DFT results

HSE06 on r²SCAN geometries run on amorphous Ga-Zn oxide (Ga:Zn = 2:1), O atom (bonded to 2 Ga and 1 Zn; 3.93 Å from the defect) at interstitial H (charge +1; as a hydroxyl; nearest metals Ga at 2.2 Å, Ga at 2.4 Å, Ga at 2.6 Å, Ga at 3.1 Å and Zn at 3.3 Å) (remark: such values missed their lab check; a learned potential made the glass) finished: ¹⁷O NMR quadrupolar coupling parameter C_Q = 5.45 MHz
HSE06 ΔSCF on r²SCAN+rVV10 geometries run on amorphous Si3N4 with surface densities of 4.3 F per nm² and 4.3 NH per nm², Cl atom (bonded to Al; one of 3 alike) of intact adsorbed AlCl3, areal coverage of 0.86 per square nanometer (remark: not checked against measurements; one small patch, and a learned potential made the glass; the surface is metastable, as it has a lower form) finished: Cl 2p3/2 XPS chemical shift referenced to the Cl atom bonded to Al in the free AlCl3 molecule = -2.74 eV
rev-vdW-DF2 run on CF3CHO adsorbed on Ir(111) already carrying 2.9 I adatoms per square nanometre, surface cell area 1.03 nm² (remark: this method missed its lab check on clean surfaces) finished: ΔE_ads (negative for stable adsorption) = -1.18 eV, adsorption energy difference from the bare surface (positive if weaker) = -0.05 eV
HSE06 hybrid DFT run on polar orthorhombic HfO2 in Pca2_1, fluorine–lanthanum defect pair (F_{O}–La_{Hf}), charge -1, spin 1/2, on the O site with 3 Hf at a mean 2.10 Å, about C1 symmetry, nucleus: Hf with 7 O at 2.05 to 2.25 Å, 3.14 Å from the atom with the most spin (remark: this charge is never the stable one; the electron may be partly the host's own) finished: net spin within the atom's Voronoi cell = 0.222 electrons, Ns↑ − Ns↓ in the atom's PAW sphere = 0.001 electrons, PAW-sphere p spin population of the atom = 0.004 electrons, atomic d spin population ρd (PAW sphere) = 0.171 electrons